Simulation summary

Cu2SiS3 [No. 5]
functional: HSE
net moment: 0.00 μB per atom

Ti2MgB6 [No. 12]
functional: r²SCAN
net moment: 0.00 μB per atom

CdCu5Ba6Li5Ge4Si2S24 [No. 1]
functional: r²SCAN
energy of formation: -1.24 eV per atom

ScTi3N2 [P63/mmc], (20-21) surface
functional: r²SCAN
surface energy: 1.97 J/m²

PbVNi2 [No. 63]
functional: r²SCAN
density: 9.59 g/cm³
cohesive energy: 4.25 eV/atom
states at Fermi level: 0.699 per eV per atom

PaOTe [No. 129]
functional: r²SCAN
largest atomic moment: 0.77 μB
magnetisation: 0.17 T
size of the spin polarisation at Fermi level: 89 %
lead of parallel spins over the best other order: 14.6 meV per magnetic atom

AgLaTe2 [No. 14]
functional: HSE
calculated band gap: 1.27 eV

KBa2PCl2 [P-3m1]
functional: r2SCAN+rVV10
shear modulus: 16 GPa
Young's modulus: 39 GPa

(100) VBa3Se5 surface [No. 140], slab: large
functional: the study of adsorption in HSE06 (starting from r2SCAN+D4's structures)
adsorption energy of H by HSE06: -0.27 eV

NbTlK3O3F3 [No. 99]
functional: r2SCAN+rVV10
volume: 17.0 Å³ per atom

Nd6Dy9H4O15F11 [Cm], Ca on Dy's site
functional: r2SCAN, against HSE06's band edges
remark: 4f levels left out
defect's donor level, below the conduction-band bottom: 2.81 eV
defect's acceptor level, above the valence-band top: 2.62 eV
defect's deepest level, from the nearer band edge: 2.62 eV

ReVN3 [No. 63]
functional: r²SCAN
volume: 9.6 Å³ per atom

BaGeC2 [No. 63]
functional: r²SCAN
volume: 20.9 Å³ per atom

ZnPd7BrF15 [P1]
functional: r2SCAN0
remark: the magnetic order is undecided
largest atomic moment: 1.51 μB
magnetisation: 0.08 T
lead of parallel spins over the best other order: -27.2 meV per magnetic atom

Nb4Pt4In3Ga [I-42m], (001) surface
functional: r2SCAN+rVV10
remark: may be polar
surface energy: 2.36 J/m²

Al12Ag13LaO26 [No. 2]
functional: r²SCAN
volume: 11.5 Å³ per atom

(001) Zn3NiMgLi surface [No. 5]
functional: RPBE
adsorption energy of H by RPBE: -0.14 eV

Al3Zn2Cd2Cu3Te8Se2 [No. 5], H interstitial
functional: the study of a defect in DD-RSH-CAM (with r2SCAN's lattice and size correction)
defect's donor level by DD-RSH-CAM, below the conduction-band bottom: 1.11 eV
defect's acceptor level by DD-RSH-CAM, above the valence-band top: 1.04 eV
defect's deepest level by DD-RSH-CAM, from the nearer band edge: 1.04 eV
formation energy of interstitial H⁺ at the valence-band top, from H2 gas, by DD-RSH-CAM: 0.99 eV

In3GaN4 [I-42m]
functional: r²SCAN
density: 6.76 g/cm³
energy above competing phases: 33 meV/atom
cohesive energy: 3.85 eV/atom

Mn2PbO6 [No. 162]
functional: HSE
calculated band gap: 2.18 eV

Na3Zn2SbO6 [C2/m]
functional: r²SCAN
net moment: 0.00 μB per atom

BaLuHO2 [P212121]
functional: r²SCAN
density: 7.16 g/cm³
energy above competing phases: 25 meV/atom
cohesive energy: 5.55 eV/atom

HgAsP [R3m]
functional: r2SCAN+rVV10
volume: 24.8 Å³ per atom

Y4CaN4 [No. 10]
functional: r²SCAN
remark: the magnetic order is undecided
largest atomic moment: 0.04 μB
magnetisation: 0.03 T
size of the spin polarisation at Fermi level: 38 %

Zr7Sc2N10 [No. 12]
functional: r²SCAN
volume: 12.4 Å³ per atom

Cs3Sc8Zr4O8N8 [R-3m]
functional: r2SCAN+rVV10
volume: 14.1 Å³ per atom

PdAg2RbCsTe3 [No. 11]
functional: r²SCAN
volume: 32.1 Å³ per atom

LiBTeO5 [P21/c]
functional: r²SCAN
electronic permittivity by r2SCAN: 3.52

Ca2As2O5 [Pnma]
functional: HSE
calculated least direct gap: 3.93 eV
calculated band gap with spin-orbit coupling: 3.91 eV

Cs2K2MgIn2As4 [Pccm]
functional: r²SCAN
energy of formation: -0.66 eV per atom

Be2Hg16GdLiSe20 [No. 81]
functional: HSEsol
volume: 26.8 Å³ per atom

ThY3N3F2 [No. 160]
functional: r²SCAN
bulk modulus: 133 GPa